Lu2W3O12 (space group Pbcn) was studied in r2SCAN, where its shear modulus of elasticity equals 20 GPa and its modulus of elasticity equals 51 GPa.